Q: What does r²SCAN give for NaAl₂S₃I [Cm] ((001) biaxial strain, ε = -0.75%)?
A: The longest Na bond length in the first coordination shell is 2.787 Å and the strain along the (001) plane normal is 0.526 %.

Task: estimate the r²SCAN result for KNaTl2I4 [P2/m] (-3% uniaxial strain along [100]).
Answer: longest Na bond length in the first coordination shell 3.356 Å and ⟨ε⊥⟩ 1.093 %

Q: What does r²SCAN give for NaTl₃Br₄ [Cmmm] (uniaxial [010] strain of +1%)?
A: The longest Na bond length in the first coordination shell is 3.123 Å and the ⟨ε⊥⟩ is -0.142 %.

Task: estimate the HSE06 result for RbNa₂H₃ [Immm] (uniaxial [001] strain of +0.75%).
Answer: longest Na bond length in the first coordination shell 2.384 Å and ⟨ε⊥⟩ -0.155 %